Simulation summary

The complex formed by a hydrogen interstitial and a native oxygen interstitial (H_{i}–O_{i}) in sapphire (alumina) (charge 0, spin 1/2, about C1 symmetry, nucleus: Al with 6 O at 1.84 to 2.06 Å, 1.89 Å from the atom with the most spin) was studied in PBEsol on HSE06 geometries (remark: this charge is never the stable one; the isotropic part lacks core polarization), where its a_iso(²⁷Al) equals -12.3 MHz and its axial part b of the aluminum-27 hyperfine interaction (A∥ = A_iso + 2b) equals 0.80 MHz.